DFT results

Compound, System, Theory, Remark, Result
sublimation Mg2(thd)2(dmamp)2(s) → Mg2(thd)2(dmamp)2(g), "molecular crystal, space group P-1, 1 formula unit per primitive cell", rev-vdW-DF2, this method missed its lab check on differences between like compounds; this functional's sublimation energies depend on the pseudopotentials, static sublimation energy (no vibrations) 172.9 kJ/mol; sublimation enthalpy at 298 K (estimated as the static energy minus 2RT) 167.9 kJ/mol; energy to separate the crystal into unrelaxed molecules 179.1 kJ/mol; energy change of a free molecule on relaxing from its shape in the crystal -6.2 kJ/mol
solid Mo(C4H6F3O)4O (C4H6F3O has SMILES CC(C)([O-])C(F)(F)F), "molecular crystal, space group P-1, hypothetical packing copied from the W analogue", rev-vdW-DF2, this method missed its lab check on differences between like compounds; this functional's sublimation energies depend on the pseudopotentials, static sublimation energy (no vibrations) 125.2 kJ/mol; sublimation enthalpy at 298 K 120.9 kJ/mol; energy to separate the crystal into unrelaxed molecules 130.9 kJ/mol; energy change of a free molecule on relaxing from its shape in the crystal -5.7 kJ/mol
sublimation Ga2(C5H8N3)2(Me)4(s) → Ga2(C5H8N3)2(Me)4(g) (C5H8N3 has SMILES C1CN2CC[N-]C2=N1), "molecular crystal, space group P-1, 2 formula units per primitive cell, hypothetical packing copied from the Al analogue, an ordered model of a disordered crystal", PBE0-D4//rev-vdW-DF2, the same calculation in rev-vdW-DF2 missed its lab check on differences between like compounds, static sublimation energy (no vibrations) 136.9 kJ/mol; sublimation enthalpy at 298 K (estimated as the static energy minus 2RT) 132.0 kJ/mol; D4 dispersion part of the static sublimation energy 149.3 kJ/mol
sublimation In2(C7H10F6NO2)2(Me)4(s) → In2(C7H10F6NO2)2(Me)4(g) (C7H10F6NO2 has SMILES COCCNCC([O-])(C(F)(F)F)C(F)(F)F), "molecular crystal, space group P21/c, 2 formula units per primitive cell", PBE0-D4//rev-vdW-DF2, the same calculation in rev-vdW-DF2 missed its lab check on differences between like compounds, static sublimation energy (no vibrations) 138.1 kJ/mol; sublimation enthalpy at 298 K 131.4 kJ/mol; D4 dispersion part of the static sublimation energy 140.7 kJ/mol
sublimation 1/2 Ga2(C7H10NO)2(Me)4(s) → GaC9H16NO(g) (C7H10NO has SMILES [O-]N=C1CC2CCC1C2), "molecular crystal, space group C2/c, 2 formula units per primitive cell", r2SCAN+rVV10//rev-vdW-DF2, the same calculation in rev-vdW-DF2 missed its lab check on differences between like compounds, static sublimation energy (no vibrations) 179.0 kJ/mol; sublimation enthalpy at 298 K (estimated as the static energy minus 2RT) 174.1 kJ/mol
solid C8H20Sb2 (SMILES C[CH2][Sb]([CH2]C)[Sb]([CH2]C)[CH2]C), "molecular crystal, space group P-1, 2 formula units per primitive cell", rev-vdW-DF2, "this method missed its lab check on differences between like compounds; the crystal's bond lengths may be wrong, to judge by measurements; this functional's sublimation energies depend on the pseudopotentials", static sublimation energy (no vibrations) 113.3 kJ/mol; sublimation enthalpy at 298 K 109.7 kJ/mol; energy to separate the crystal into unrelaxed molecules 122.2 kJ/mol; energy change of a free molecule on relaxing from its shape in the crystal -8.9 kJ/mol
sublimation Zr2(NMe2)8(s) → Zr2(NMe2)8(g), "molecular crystal, space group C2/c, 2 formula units per primitive cell, hypothetical packing copied from the Hf analogue", r2SCAN+rVV10//rev-vdW-DF2, the same calculation in rev-vdW-DF2 missed its lab check on differences between like compounds, static sublimation energy (no vibrations) 153.8 kJ/mol; sublimation enthalpy at 298 K 150.9 kJ/mol
reaction 2 ZnCl2(s) = Zn2Cl4(g), "layered structure, space group P42/nmc, 2 formula units per primitive cell", rev-vdW-DF2, this method missed its lab check on differences between like compounds; this functional's sublimation energies depend on the pseudopotentials, static sublimation energy (no vibrations) 193.0 kJ/mol; sublimation enthalpy at 298 K 188.0 kJ/mol
solid Ga(C3H9OP)Cl3 (C3H9OP has SMILES CP(C)(C)=O), "molecular crystal, space group Cc, 2 formula units per primitive cell", r2SCAN-D4//rev-vdW-DF2, the same calculation in rev-vdW-DF2 missed its lab check on differences between like compounds, static sublimation energy (no vibrations) 119.3 kJ/mol; sublimation enthalpy at 298 K 115.2 kJ/mol; D4 dispersion part of the static sublimation energy 46.6 kJ/mol
solid Ta(NtBu)(NMe2)3, "molecular crystal, space group R-3, 2 formula units per primitive cell, hypothetical packing copied from the Nb analogue, an ordered model of a disordered crystal", r2SCAN+rVV10//rev-vdW-DF2, the same calculation in rev-vdW-DF2 missed its lab check on differences between like compounds, static sublimation energy (no vibrations) 106.6 kJ/mol; sublimation enthalpy at 298 K 101.9 kJ/mol
solid Ga(C4H11N)(Me)Cl2 (C4H11N has SMILES CC(C)(C)N), "molecular crystal, space group P212121, 4 formula units per primitive cell, hypothetical packing copied from the Al analogue", rev-vdW-DF2, this method missed its lab check on differences between like compounds; this functional's sublimation energies depend on the pseudopotentials, static sublimation energy (no vibrations) 117.8 kJ/mol; sublimation enthalpy at 298 K 112.4 kJ/mol; energy to separate the crystal into unrelaxed molecules 130.0 kJ/mol; energy change of a free molecule on relaxing from its shape in the crystal -12.2 kJ/mol
solid Zn(C8H11N2)(Et) (C8H11N2 has SMILES CC(C)N=Cc1ccc[n-]1), "molecular crystal, space group P21/c, 4 formula units per primitive cell", r2SCAN-D4//rev-vdW-DF2, the same calculation in rev-vdW-DF2 missed its lab check on differences between like compounds, static sublimation energy (no vibrations) 105.5 kJ/mol; sublimation enthalpy at 298 K (estimated as the static energy minus 2RT) 100.5 kJ/mol; D4 dispersion part of the static sublimation energy 57.9 kJ/mol